DFT results

We ran r²SCAN+rVV10 on Pm-3m TbZn(110) on P213 CoSi(110) and found that its work of separation is 3.02 J/m², its shortest interatomic distance across the interface is 2.43 Å and its contact potential difference Φ(TbZn) − Φ(CoSi) is -1.45 eV.

When a Re(0001)/C-terminated ζ-Fe2N-type W<sub>2</sub>C(110) stack is calculated with r²SCAN+rVV10, the work of separation is 4.24 J/m², the work of adhesion (lesser of the work of separation and twice the metal surface energy) is 4.24 J/m², the equilibrium contact angle is 71.1 deg and the interfacial separation is 1.60 Å.